Computed values

When a S-for-O substitution (next to 1 Ge and 2 Zr) in orthorhombic Zr2TiGeO8 (Cmmm, orthorhombic) (1-in-32 replacement) is calculated with GGA-PBEsol, the ΔE_sub is 4.4 eV.

When trigonal YGaN2 (P3m1, trigonal) is calculated with rSCAN (remark: doubtful: it includes the strain energy of another functional's geometry), the E_f is -1.0 eV/atom.

When Ba6IrPtAu2 (R3) is calculated with LDA (remark: doubtful: it includes the strain energy of another functional's geometry), the E_f is -0.4 eV/atom.

When the (110) surface of Nb2MnPd (P4/mmm) (4.1 Å film) is calculated with GGA-PBEsol, the surface energy σ is 2.3 J/m2.

We ran LDA on a Ga-for-Al substitution in rhombohedral BaPd2Al (R-3m, rhombohedral) (1-in-8 replacement) and found that its mean density of states in a window of roughly ±0.4 eV centred on EF is 0.454 states/eV per atom.

When a Mo-for-Ti substitution in Cu3Au-type TiPt3 (1-in-8 replacement) is calculated with r²SCAN, the mean density of states in a window of roughly ±0.4 eV centred on EF is 0.625 states/eV per atom, the near-EF spin polarization is 25.81 %, the M_tot per cell is 2.88 Bohr magnetons and the largest atomic spin magnetic moment is 1.733 Bohr magnetons.

When a P-for-S substitution (site 1 of 3) in trigonal HfPt2S3Se3 (P3m1, trigonal) (1-in-12 replacement) is calculated with r2SCAN+D3(BJ) (remark: doubtful: the moment doesn't fit the electron count, so bands are partly filled on this k-mesh), the M_tot per cell is 0.560 Bohr magnetons and the largest atomic spin magnetic moment is 0.088 Bohr magnetons.

We ran LDA on VPt3Zn2 (P4/mmm) and found that its mean density of states in a window of roughly ±0.2 eV centred on EF is 0.519 states/eV per atom.

When a neutral Ca vacancy defect (site 1 of 2) in rhombohedral Ca2SnBiO6 (R3, rhombohedral) (calculated in a cell of 30 atoms) is calculated with r²SCAN, the mean density of states in a window of roughly ±0.4 eV centred on EF is 0.101 states/eV per atom.

We ran MS-PBEl on tetragonal Fe3Pt2Pd(110) surface (P4/mmm, tetragonal) (7.6 Å thick) (remark: doubtful: it includes the strain energy of another functional's geometry) and found that its surface energy σ is 2.2 J/m2.

We ran r²SCAN on the (010) surface of La3Co2Ni4 (C2/m) (5.9 Å film) and found that its mean distance to the closest neighbouring atom is 2.491 angstrom, its film thickness t from the outermost nuclear positions is 4.078 angstrom and its minimum interatomic distance is 2.202 angstrom.

We ran r2SCAN+SOC on trigonal Sr3TaTi2O9 (P-3m1, trigonal) and found that its mean density of states in a window of roughly ±0.4 eV centred on EF is 0.204 states/eV per atom.

We ran HSE06 on AgCd2AlS4 (I-42m) and found that its mean atomic volume is 23 Å^3/atom.

We ran r2SCAN+SOC on tetragonal Ta3Nb4(110) surface (I4/mmm, tetragonal) (9.3 Å thick) and found that its mean density of states in a window of roughly ±0.2 eV centred on EF is 1.329 states/eV per atom.

When monoclinic Mg2B(100) surface (C2/m, monoclinic) (10.8 Å thick) is calculated with HSE12s, the workfunction is 3.5 eV.

When orthorhombic Cs2PdH2 (Pnnm, orthorhombic) is calculated with HSE06 (remark: doubtful), the directionally averaged hole effective mass (harmonic mean) is 1.792 m_0.